First-principles data

Task: estimate the r2SCAN+D3(BJ) result for a Heusler ScAu2Al(110) slab (d_slab = 4.6 Å).
Answer: surface energy per unit area 1.5 J/m²